According to TASK, interstitial H near the interface of amorphous Al2O3 on amorphous In3GaZn2O8 (0.2 Å into the amorphous Al2O3 from interface 2, bonded to 1 O at charge +1, bonded to 1 Ga at charge -1) (remark: one site in one model; one charge is only metastable; the H stays a proton, with its electrons on the stack's own atoms; the same calculation in HSE06 missed its lab check) has a thermodynamic transition level ε(+1/0) relative to the valence band maximum of amorphous In3GaZn2O8 of 3.81 eV.
According to DFT (r2SCAN), missing O atom near the interface of amorphous HfO2 with amorphous In3GaZn2O8 (d = 1.1 Å from interface 1 into a-HfO2, first shell 2 Hf / 1 Zn) (remark: one site in one model; one charge is only metastable; a lower structure may be missing; the same calculation in HSE06 missed its lab check) has a thermodynamic transition level ε(+2/0) relative to the valence band maximum of amorphous In3GaZn2O8 of 2.01 eV.